DFT results

Q: What does r²SCAN give for CaZnSi2 (space group R-3m, no. 166)?
A: The mean Fermi velocity is 7.325 10⁵ m/s, the Drude plasma energy (mean over directions) is 6.407 eV, the Drude plasma energy (in the basal plane) is 7.464 eV, the Drude plasma energy (along c) is 3.425 eV, the resistivity times mean free path, ρλ (mean over directions) is 11.44 10⁻¹⁶ Ω m² and the resistivity times mean free path, ρλ (in the basal plane) is 8.712 10⁻¹⁶ Ω m².

Q: What does HSE give for MgScSn2 (space group P4/mmm) (remark: doubtful)?
A: The mean Fermi velocity is 6.625 10⁵ m/s.

Task: estimate the HSE result for MoGe (space group Pm-3m, no. 221) (remark: doubtful).
Answer: mean Fermi velocity 5.116 10⁵ m/s

Q: What does v2-sregTM give for LaScNiCu (space group Amm2) (on the lattice of LaYNiCu) (remark: doubtful)?
A: The mean Fermi velocity is 2.898 10⁵ m/s.

Q: What does GGA-PBEsol give for HfZrLiAg (space group P4mm) (remark: doubtful)?
A: The mean Fermi velocity is 4.495 10⁵ m/s.

Task: estimate the HSE result for CaGe (space group Cmcm, no. 63) (+3% biaxial strain in the (001) plane, other dimensions held) (remark: doubtful).
Answer: mean Fermi velocity 4.096 10⁵ m/s

Task: estimate the HISS+SOC result for VAgAl2 (space group P4/mmm, no. 123) (remark: doubtful).
Answer: mean Fermi velocity 4.519 10⁵ m/s

Task: estimate the r²SCAN+SOC result for In2AuAg (space group Fm-3m) (on the lattice of Mg2AuAg) (remark: doubtful).
Answer: mean Fermi velocity 10.06 10⁵ m/s

Q: What does GGA-PBEsol give for Sr2AgAl (space group P4/mmm, no. 123)?
A: The mean Fermi velocity is 3.926 10⁵ m/s, the shear modulus (Hill average) is 17.06 GPa, the Young's modulus (Hill average) is 43.59 GPa, the elastic constant C11 is 47.53 GPa, the elastic constant C12 is 21.67 GPa and the elastic constant C13 is 28.46 GPa.

Task: estimate the r²SCAN result for MgCu2Sn (space group P4/mmm) (remark: doubtful).
Answer: mean Fermi velocity 10.65 10⁵ m/s

Task: estimate the LDA result for Ta2RhRu (space group P4/mmm, no. 123) (remark: doubtful).
Answer: mean Fermi velocity 3.704 10⁵ m/s

Q: What does GGA-PBEsol give for Cu3Cd (space group Pm-3m, no. 221) (remark: doubtful)?
A: The mean Fermi velocity is 10.99 10⁵ m/s.